Simulation summary

* monoclinic CdPb₂S₄Sn (#10): hybrid DFT (HSE06) computed bandgap 0.15 eV
* rhombohedral GaInSe₃ (#160): SevenNet-l3i5+D3(BJ) (machine-learned potential) elastic stiffness constant C44 8.10 GPa, Voigt-Reuss-Hill Poisson ratio ν_VRH 0.316
* Cu2AlGaTe4 (Pc), 2 + 2 superlattice: DFT (PBEsol) ΔEf -0.27 eV atom⁻¹
* orthorhombic ordered BaTa₀.₅Nb₀.₅O₃ (#51), superlattice with 2/2 periodicity: BEEF-vdW ΔEf -2.94 eV atom⁻¹
* cubic GaIrRuTi (#216), superlattice with 1/1 periodicity: hybrid DFT (HSE06) computed bandgap 0.54 eV
* trigonal GdInO₃ (#164), superlattice with 2/2 periodicity: hybrid DFT (HSE06) computed bandgap 2.81 eV
* AlGaTe3 (Pmm2), 2 + 2 superlattice: hybrid DFT (HSE06) 50th-percentile optical transition energy 5.367 eV
* orthorhombic BiLuO₂Y (#67), superlattice with 2/2 periodicity: DFT (r2SCAN) refractive index at 193 nm 1.393, k (193 nm) 1.522
* tetragonal AuCuPtTi (#119): SevenNet-l3i5 (machine-learned potential) mean atomic volume 15.2 Å3/atom
* YNiCuZn (R3m): SevenNet-0 (machine-learned potential) ΔEf -0.33 eV atom⁻¹
* monoclinic S₂Se₂SnTi (#10), superlattice with 2/2 periodicity: r2SCAN+D3(BJ) density of states within about 0.4 eV of the Fermi energy 0.193 states/eV per atom
* cubic Co₄CuW (#216): DFT (PBEsol) (remark: doubtful: two programs disagree under PBEsol) k (589 nm) 4.424, k (193 nm) 2.338
* tetragonal ordered HgSe₀.₅S₀.₅ (#115), superlattice with 1/1 periodicity: CHGNet 0.3.0 (machine-learned potential) mean atomic volume 28.7 Å3/atom
* LaScAl2O6 (P4/mmm), 1 + 1 superlattice: MS2 hole eff. mass (directional harmonic avg.) 0.856 mₑ
* NaSrHgBi (F-43m): WC (remark: doubtful: the gap is so narrow that the bands may be inverted) hole eff. mass (directional harmonic avg.) 0.233 mₑ
* tetragonal ordered NiPdGe₀.₅Si₀.₅ (#123), superlattice with 2/2 periodicity: DFT (PBEsol) density of states within about 0.4 eV of the Fermi energy 0.466 states/eV per atom
* tetragonal CoFeGe₂Mn₄ (#115), superlattice with 1/1 periodicity: optB86b-vdW (remark: doubtful: it includes the strain energy of another functional's geometry) ΔEf -0.16 eV atom⁻¹
* tetragonal AuTi₂ (#139): RPA@r2SCAN ΔEf -0.36 eV atom⁻¹
* Cs2Au2TeSe (Amm2), 1 + 1 superlattice: DFT (r2SCAN) average electron effective mass 0.42 mₑ
* tetragonal Hf₂RhRu (#123), superlattice with 3/3 periodicity: DFT (r2SCAN) mean atomic volume 16.9 Å3/atom
* tetragonal AlCd₂Rh₄Ti (#123): DFT (r2SCAN) mass density 9.781 g/cm^3, mean nearest-neighbour distance 2.691 Å, lattice constant a 4.390 Å, lattice constant c 6.267 Å, mean interatomic distance between cadmium and its 8 nearest neighbouring atoms 2.697 Å
* ZrSeHI, sheet, two layers, turned 180°, Se over H: HSEsol computed direct band gap 0.993 eV
* monoclinic Se₄SrY₂ (#10): MS2 average electron effective mass 0.44 mₑ
* orthorhombic CoSi (#62): PET-OMat-S (machine-learned potential) mean atomic volume 11.7 Å3/atom